{"formula": "clean Cu(100)", "case": "ordered monolayer of the phosphonic acid C18H39O3P (R-PO(OH)2 → RPO3* + H2, R = octadecyl)", "xc": "r2SCAN+rVV10 on rev-vdW-DF2 geometries", "remark": "this kind of calculation missed its lab check", "surface density that minimises the energy per adsorbed molecule (3.94, 4.51 and 5.26 compared) [molecules/nm²]": 3.94}
{"formula": "pristine (-111) facet of monoclinic-phase HfO2", "case": "ordered monolayer of the carboxylic acid C13H10O2 (R-COOH → RCOO* + H*, R = biphenyl-4-yl, H* on a surface anion)", "xc": "r2SCAN+rVV10 on rev-vdW-DF2 geometries", "remark": "this kind of calculation missed its lab check", "packing density with the lower energy per molecule (2.29 vs. 4.58) [molecules/nm²]": 2.29}
{"formula": "α-cristobalite SiO2(101) with 4.9 single silanols per nm²", "case": "ordered monolayer of the silanetriol C11H24O3Si (O-H* + R-Si(OH)3 → O-Si(OH)2R* + H2O, R = undec-10-enyl)", "xc": "optB88-vdW on rev-vdW-DF2 geometries", "remark": "this kind of calculation missed its lab check; the silanes aren't cross-linked", "packing density with the lower energy per molecule (2.45 vs. 4.9) [molecules/nm²]": 2.45}
{"formula": "bare Mo(110)", "case": "ordered monolayer of the sulfonic acid C4H10O3S (R-SO3H → RSO3* + ½ H2, R = butyl)", "xc": "rev-vdW-DF2", "remark": "this kind of calculation missed its lab check", "surface density that minimises the energy per adsorbed molecule (3.58, 4.09 and 4.77 compared) [molecules/nm²]": 4.09}
{"formula": "uncoated Cu2O(111) substrate", "case": "ordered monolayer of the alcohol C18H38O (R-OH → RO* + H*, R = octadecyl, H* on a surface anion)", "xc": "BEEF-vdW on rev-vdW-DF2 geometries", "remark": "this kind of calculation missed its lab check; a non-stoichiometric surface may be more stable; at one density or more, not every molecule is bonded to the surface; at one density or more, protons moved, so the layer isn't quite the equation's product; at one density or more, includes a rearrangement of the surface", "packing density with the lower energy per molecule (3.23 vs. 4.84) [molecules/nm²]": 3.23}
{"formula": "bare monoclinic ZrO2(-111)", "case": "ordered monolayer of the amine C18H39N (R-NH2 → RNH2*, R = octadecyl)", "xc": "r2SCAN+rVV10 on rev-vdW-DF2 geometries", "remark": "this kind of calculation missed its lab check", "packing density with the lower energy per molecule (2.25 vs. 4.51) [molecules/nm²]": 2.25}
{"formula": "bare W(110)", "case": "ordered monolayer of the thiol C11H24S (R-SH → RS* + ½ H2, R = undecyl)", "xc": "rev-vdW-DF2", "remark": "this kind of calculation missed its lab check", "surface density that minimises the energy per adsorbed molecule (3.54, 4.04 and 4.72 compared) [molecules/nm²]": 3.54}
{"formula": "bare monoclinic WO3(001)", "case": "ordered monolayer of the amine C8H19N (R-NH2 → RNH2*, R = octyl)", "xc": "optB88-vdW on rev-vdW-DF2 geometries", "remark": "this kind of calculation missed its lab check", "packing density with the lower energy per molecule (1.84 vs. 3.69) [molecules/nm²]": 3.69}
{"formula": "anatase-type TiO2 with a clean exposed (101) plane", "case": "ordered monolayer of the thiol C2H6S (R-SH → RS* + H*, R = ethyl, H* on a surface anion)", "xc": "BEEF-vdW on rev-vdW-DF2 geometries", "remark": "this kind of calculation missed its lab check; at one density or more, protons moved, so the layer isn't quite the equation's product", "surface density that minimises the energy per adsorbed molecule (2.58, 3.45 and 5.17 compared) [molecules/nm²]": 2.58}
{"formula": "uncoated TiN(100) substrate", "case": "ordered monolayer of the alkyne C14H26 (R-C≡CH → RCC* + ½ H2, R = dodecyl)", "xc": "rev-vdW-DF2", "remark": "this kind of calculation missed its lab check", "surface density that minimises the energy per adsorbed molecule (3.2, 3.74 and 4.48 compared) [molecules/nm²]": 3.20}
{"formula": "hydroxylated α-Al2O3(0001) surface with 15.3 bridging OH groups per nm²", "case": "ordered monolayer of the aminosilane C10H17NSi (O-H* + R-SiMe2(NMe2) → O-SiMe2R* + HNMe2, R = phenyl)", "xc": "BEEF-vdW on rev-vdW-DF2 geometries", "remark": "this kind of calculation missed its lab check; at one density or more, includes a rearrangement of the surface", "surface density that minimises the energy per adsorbed molecule (2.04, 2.56 and 3.41 compared) [molecules/nm²]": 2.04}
{"formula": "Si(111), with one H on each top Si atom", "case": "ordered monolayer of the alkene C13H26 (Si-H* + R-CH=CH2 → Si-CH2CH2R*, R = undecyl)", "xc": "optB88-vdW on rev-vdW-DF2 geometries", "remark": "this kind of calculation missed its lab check", "surface density that minimises the energy per adsorbed molecule (3.13, 3.91 and 5.21 compared) [molecules/nm²]": 3.91}
{"formula": "clean Ru(0001)", "case": "ordered monolayer of the thiol C2H6S (R-SH → RS* + ½ H2, R = ethyl)", "xc": "rev-vdW-DF2", "remark": "this kind of calculation missed its lab check", "surface density that minimises the energy per adsorbed molecule (3.97, 4.54 and 5.29 compared) [molecules/nm²]": 4.54}
{"formula": "β-Si3N4(0001) surface with 6.0 OH/nm² and 6.0 NH/nm²", "case": "ordered monolayer of the silanetriol C12H12O3Si (O-H* + R-Si(OH)3 → O-Si(OH)2R* + H2O, R = biphenyl-4-yl)", "xc": "r2SCAN+rVV10 on rev-vdW-DF2 geometries", "remark": "this kind of calculation missed its lab check; the silanes aren't cross-linked", "packing density with the lower energy per molecule (2 vs. 4) [molecules/nm²]": 2.00}
{"formula": "clean Au(111)", "case": "ordered monolayer of the phosphonic acid C12H27O3P (R-PO(OH)2 → RPO3* + H2, R = dodecyl)", "xc": "BEEF-vdW on rev-vdW-DF2 geometries", "remark": "this kind of calculation missed its lab check; without the herringbone reconstruction", "surface density that minimises the energy per adsorbed molecule (3.43, 3.92 and 4.58 compared) [molecules/nm²]": 3.43}